Computed values

## I3 K7 O2 (space group Cmmm, No. 65)
r2SCAN+rVV10 results
⟨V$_{Bader}$⟩(K): 22.2 Å³
⟨V$_{Bader}$⟩(O): 21.1 Å³
⟨V$_{Bader}$⟩(I): 58.1 Å³

## Al2 Au2 Zr1 (space group P4/nmm, No. 129)
DFT (r2SCAN) results
bulk resistivity times mean free path along the axis where the product is largest: 20.5 ×10⁻¹⁶ Ω m²

## Ag1 B1 Pd4 (space group Immm, No. 71)
DFT (r2SCAN) results
ε′(633 nm): -8.3
imaginary part of the dielectric constant at a wavelength of 633 nm: 21

## Ag3 Ca4 Li1 (space group Pmm2, No. 25)
DFT (r2SCAN) results
density of electronic states at ε$_F$: 0.60 per eV per atom

## Er1 O2 S1 Tm1 (space group P3m1, No. 156)
DFT (r2SCAN) results
enthalpy of formation: -3.60 eV/atom

## Cs1 I3 O13 V2 (space group Ima2, No. 46)
DFT (r2SCAN) results
electron effective mass along the a axis: 4.7 mₑ
effective mass of electrons along the crystallographic b axis: 8.0 mₑ
electron effective mass along c: 14 mₑ

## Ga1 La2 Ni3 (space group P6$_3$/mmc, No. 194)
DFT (r2SCAN) results
intraband plasma frequency: 3.40 eV
RMS Fermi velocity: 3.41 ×10⁵ m/s
ρ$_0$ × λ: 16.8 ×10⁻¹⁶ Ω m²
smallest intraband plasma frequency: 2.87 eV
largest principal plasma frequency: 3.64 eV
ρλ product along the best axis: 14.2 ×10⁻¹⁶ Ω m²

## Ag1 Ga1 Hg2 Te4 (space group I$\bar{4}$2m, No. 121)
r2SCAN+rVV10 results
Ag 4d PDOS per atom integrated over occupied states: 9.9
normalized first moment of the occupied Ag 4d projected density of states about the VBM: -3.87 eV
Hg 5d PDOS per atom integrated over occupied states: 10
normalized first moment of the occupied Hg 5d projected density of states about the VBM: -7.07 eV
Ga 4s PDOS per atom integrated over occupied states: 1.1
normalized first moment of the occupied Ga 4s projected density of states about the VBM: -7.40 eV

## F6 Ho1 Na1 Rb2 (space group I4/m, No. 87)
hybrid DFT (HSE06) results
remark: 4f levels left out
theoretical minimum vertical gap between the valence and conduction bands: 8.89 eV

## K3 O7 Si2 V1 (space group Cmcm, No. 63)
r2SCAN+U results
enthalpy of formation: -2.68 eV/atom

## Fe1 Hf6 P2 (space group P$\bar{6}$2m, No. 189)
DFT (r2SCAN) results
average volume per atom: 17.9 Å^3/atom

## Mg2Ir5InB2 (space group P4/mbm)
DFT (r2SCAN) results
theoretical density: 13.9 g/cm3

## HfTi2NiPd3As4 (space group Pm)
DFT (r2SCAN) results
Hf 5d contribution to N(E$_F$) in states per eV per Hf atom: 0.15
Ti 3d contribution to N(E$_F$) in states per eV per Ti atom: 0.39
Ni 3d contribution to N(E$_F$) in states per eV per Ni atom: 0.17
Pd 4d contribution to N(E$_F$) in states per eV per Pd atom: 0.062
As 4s contribution to N(E$_F$) in states per eV per As atom: 0.004
As 4p contribution to N(E$_F$) in states per eV per As atom: 0.067

## In4 Pd1 Pt3 Sr2 (space group P$\bar{4}$m2, No. 115)
DFT (r2SCAN) results
average volume per atom: 23.4 Å^3/atom

## C$_{14}$H$_{24}$FeKN$_8$ (space group I4/m, No. 87)
r2SCAN+rVV10 results
theoretical density: 1.48 g/cm3

## Ni8SbAs2 (space group C2/m)
DFT (r2SCAN) results
450 nm reflectance: 45 %
550 nm reflectance: 54 %
633 nm reflectance: 57 %
650 nm reflectance: 58 %

## Ca1 Cl8 Na2 Os1 (space group P2/m, No. 10)
r2SCAN+rVV10 results
electron effective mass m$_e$* at 5° to [101]: 20 mₑ

## Gd4 O7 Se3 Si2 (space group I4$_1$/amd, No. 141)
DFT (r2SCAN) results
E$_{hull}$: 0.0 meV atom⁻¹
atomization energy per atom: 6.36 eV/atom
theoretical density: 6.83 g/cm3

## Ni1 Ta1 Te2 (space group P3m1, No. 156)
r2SCAN+rVV10 results
net magnetic moment μ: 0.16 μB/atom

## YCdInCl6 (space group P-31c)
r2SCAN+rVV10 results
nearest-neighbour bond length d(Cd–Cl): 2.63 Å
nearest-neighbour bond length d(Y–Cl): 2.64 Å
nearest-neighbour bond length d(In–Cl): 3.13 Å

## CoNb2O6 (space group Pbcn)
r2SCAN+U results
conduction-band density-of-states effective mass: 2.9 mₑ
conduction-band effective DOS at room temperature: 1.2e+20 cm^-3
spacing of the two lowest conduction bands in the spin channel of the CBM: 0.00 eV
energy distance to the bottom of the conduction band of opposite spin: 0.23 eV
effective hole mass: 5.2 mₑ
hole DOS effective mass: 2.5 mₑ

## Mg14NiCoO16 (space group P4/mmm)
DFT (r2SCAN) results
mean atomic spin moment of nickel including its induced spin density: 1.93 Bohr magnetons
mean atomic spin moment of cobalt including its induced spin density: 2.94 Bohr magnetons

## K2 Se4 Te1 (space group C2/m, No. 12)
r2SCAN+rVV10 results
electron effective mass m$_e$* at 22° to [101]: 0.15 mₑ
electron effective mass m$_e$* at 18° to [10$\bar{1}$]: 2.0 mₑ
effective mass of electrons along the crystallographic b axis: 2.6 mₑ

## Ba1 In2 La3 (space group Pm, No. 6)
DFT (r2SCAN) results
logarithmic volume derivative of the magnetic moment: 0.97
inverse volume compressibility: 32.2 GPa